Calculated properties

Task: estimate the PBE0+D3(BJ) result for tetragonal Zr2SrBaO6 (P4/mmm, tetragonal) (remark: doubtful: it includes the strain energy of another functional's geometry).
Answer: energy of mixing from BaZrO3 and SrZrO3 in the Pm-3m structure 1.160 meV/atom